DFT results

crystal  case  theory  remark  a-axis Born effective charge averaged over the O atoms [e]  site-averaged b-axis Born effective charge of oxygen [e]  mean Born effective charge Z*_cc of O [e]
anatase cell of 24 TiO2 units in which gallium replaces 2 of the titanium atoms and 1 oxygen atom is missing  lowest-energy config. found, stress = 0, SG Pm, ideal anatase axes a ≤ b  PBEsol on r2SCAN+rVV10 geometries  not checked against measurements  -3.15  -3.03  -2.79